{"compound": "Au2AlSn", "space_group": "P-6m2", "method": "PET-OMat-S (machine-learned potential)", "lowest zone-centre optic mode frequency (negative when imaginary) [1/cm]": 38.57}
{"compound": "Nb6HgSn", "space_group": "Pm-3", "method": "MACE-MPA-0 (machine-learned potential)", "lowest zone-centre optic mode frequency (negative when imaginary) [1/cm]": 73.93}